At the GGA-PBEsol level, Sc3BBi [Pm-3m] shows a calculated electronic band gap of 0.00 eV.
At the PBE0 level, ordered CeSn₀.₅Si₀.₅O₄ [I-4m2, #119] (+2% biaxial strain in the (110) plane) shows a calculated electronic band gap of 3.57 eV.
At the GGA-PBEsol level, an ultrathin sheet of lead tin bromide (PbSnBr₄) shows a calculated electronic band gap of 2.15 eV.
At the GGA-PBE level, Ga₃As₂Sb [P3m1, #156] shows a calculated electronic band gap of 0.00 eV.
At the GW (G0W0 from PBE) level, GeSiO4 [Cmmm] (+0.8% biaxial strain in the (001) plane) shows a calculated electronic band gap of 4.93 eV.
According to PBE+D3(BJ), ordered NbSSe₀.₅Te₀.₅ [P3m1, #156] (P3m1 order with 31% unlike pairs) has a calculated electronic band gap of 0.00 eV.
According to GGA-PBE, hafnium tantalum carbide (HfTa₃C₄) [Pm-3m, #221] (+2% biaxial strain in the (111) plane) has a calculated electronic band gap of 0.00 eV.
According to GW (G0W0 from PBE), ordered BiSc₀.₅In₁.₅N₃ [C2, #5] has a calculated electronic band gap of 0.55 eV.
At the GGA-PBEsol level, YBaCuRuO5 [P4mm] (+0.8% biaxial strain in the (001) plane) shows a calculated electronic band gap of 0.00 eV.
According to GGA-PBEsol, ordered In₀.₅Ga₀.₅As₀.₅Sb₀.₅ [Pmm2, #25] (+2.4% biaxial strain in the (100) plane) has a calculated electronic band gap of 0.00 eV.
According to GGA-PBE, hcp nickel [P6₃/mmc, #194] (-0.8% biaxial strain in the (11-20) plane) has a calculated electronic band gap of 0.00 eV. In the lab, unstrained Ni (phase not stated) shows a band gap of 0 eV (a metal, no gap).
According to optB88-vdW, scandium gallium oxide (ScGaO₃) [R3c, #161] (on the lattice of ScAlO3) has a calculated electronic band gap of 4.87 eV.
According to GGA-PBE, cesium hexabromoselenate [Fm-3m, #225] (+2.4% uniaxial strain along [111]) has a calculated electronic band gap of 1.91 eV.
At the r²SCAN level, vanadium(V) oxide [Pmmn, #59] (-1% uniaxial strain along [100]) shows a calculated electronic band gap of 1.71 eV. In the lab, unstrained V2O5 (Pmmn) shows a band gap of 2.1 eV.
At the GGA-PBEsol level, lead molybdenum oxide (PbMoO₃) [Pm-3m, #221] (on the lattice of PbBiO3) shows a calculated electronic band gap of 0.00 eV.
At the RPBE level, hafnium zirconium nitride (HfZr₂N₃) [P-6m2, #187] (+0.5% biaxial strain in the (0001) plane) shows a calculated electronic band gap of 0.00 eV.
At the vdW-DF2 level, Ni₄TiSiO₈ [F-43m, #216] (+1.6% uniaxial strain along [001]) shows a calculated electronic band gap of 0.98 eV.
At the rSCAN level, AcN [P63mc] shows a calculated electronic band gap of 0.32 eV.
According to HSE, ordered ZnS₀.₅Se₀.₅ [P3m1, #156] (at 1.5 GPa) has a calculated electronic band gap of 2.82 eV.
At the HSE06@PBE level, Ca₃AsPO₈ [R3m, #160] (+1% uniaxial strain along [11-20]) shows a calculated electronic band gap of 6.38 eV.
According to HSE, cesium alanate [I-4m2, #119] has a calculated electronic band gap of 5.63 eV.
At the RPBE level, TaMoS₃Se [P3m1, #156] (+2% uniaxial strain along [1-100], other dimensions held) shows a calculated electronic band gap of 0.00 eV.
At the r²SCAN level, Pt₃CoGeSi₃ [Pm, #6] (-1.5% biaxial strain in the (001) plane) shows a calculated electronic band gap of 0.00 eV.
According to revPBE, ordered Sn₀.₂Si₀.₈C [P3m1, #156] (+4.5% uniaxial strain along [11-20]) has a calculated electronic band gap of 0.70 eV.
According to GGA-PBE, Ta₃Te₅Se [Cm, #8] (on the lattice of Ir3Te5Se) has a calculated electronic band gap of 0.00 eV.
At the r²SCAN level, Hf3ZrO8 [Amm2] (+1.6% biaxial strain in the (001) plane) shows a calculated electronic band gap of 4.62 eV.
According to HSE, stannite-type CZGSe has a calculated electronic band gap of 0.79 eV. When Cu2ZnGeSe4 (phase not stated) is measured, the band gap is 1.63 eV (direct).
According to RPBE, tungsten palladium silicide (WPdSi) [Pnma, #62] has a calculated electronic band gap of 0.00 eV.
According to HSE, magnesium beryllium zinc sulfide (MgBeZn₂S₄) [R3m, #160] has a calculated electronic band gap of 4.00 eV.
At the r²SCAN+rVV10 level, ordered Ge₀.₇₅Si₀.₂₅ [P-6m2, #187] shows a calculated electronic band gap of 0.37 eV.
According to GGA-PBE, the Mn-Fe-Ni compound MnFe₂Ni₉ [P4/mmm, #123] has a calculated electronic band gap of 0.00 eV.
According to r²SCAN, TiSF2 [P4/mmm] (on the lattice of HfSF2) has a calculated electronic band gap of 0.32 eV.